Simulation summary

compound; symmetry; system; theory; energy relative to the unstrained cell [meV/atom]; uniaxial stress, positive in tension [GPa]
Cs4InNbBr12 (cesium indium niobium bromide); R-3m; under uniaxial strain of +0.8% in the [11-20] direction; PET-MAD-S 1.6 (machine-learned potential); 0.030; 0.069